{"compound": "orthorhombic strontium bismuth tantalate", "space_group": "Cmc21, no. 36", "system": "substitutional Ir impurity at the Bi site", "method": "HSE06", "photoluminescence linewidth at room temperature for recombination of a conduction-band electron with the defect in charge state +1 [eV]": 0.62}